Calculated properties

compound, space group, functional, remark, result
Pd2AgS3, P-3m1, r²SCAN, -, C11 117 GPa; C12 49.8 GPa; C13 51.4 GPa; C33 78.7 GPa; C44 17.0 GPa; C14 8.7 GPa
Ga2Ir2Mg, P4/mbm, r²SCAN, elastically unstable, C11 162 GPa; C12 253 GPa; C13 104 GPa; C33 399 GPa; C44 83.2 GPa; C66 31.6 GPa
TiPO4F, C2/c, r²SCAN, -, C46 -6.3 GPa
PdNb2Te6, C2/m, r²SCAN+rVV10, -, C46 -6.5 GPa
ZnCu2Hf, P63/mmc, r²SCAN, -, C11 229 GPa; C12 112 GPa; C13 84.9 GPa; C33 264 GPa; C44 54.8 GPa
Nb5S2, C2/c, r²SCAN, -, C44 69.7 GPa; C55 88.8 GPa; C66 33.6 GPa; C15 -20.3 GPa; C25 9.5 GPa; C35 12.3 GPa
CsTl3Se2O6, P-3, r²SCAN, -, C15 -1.7 GPa
AlZnAu2, P4mm, r²SCAN, -, C11 125 GPa; C12 103 GPa; C13 90.2 GPa; C33 255 GPa; C44 57.1 GPa; C66 53.9 GPa
silver tetrafluoroaurate (AgAuF4), I4/mcm, r²SCAN, -, C11 63.9 GPa; C12 41.5 GPa; C13 46.1 GPa; C33 79.7 GPa; C44 17.8 GPa; C66 19.2 GPa
InAgNi, Cmcm, r²SCAN, -, C11 136 GPa; C12 91.8 GPa; C13 105 GPa; C22 133 GPa; C23 87.5 GPa; C33 208 GPa
Cr6C2N, P-31m, r²SCAN, -, C11 337 GPa; C12 73.5 GPa; C13 83.9 GPa; C33 314 GPa; C44 136 GPa; C15 4.6 GPa
Al6AuTb2Si4, R-3m, r²SCAN, -, C11 164 GPa; C12 61.0 GPa; C13 53.5 GPa; C33 156 GPa; C44 55.7 GPa; C14 13.9 GPa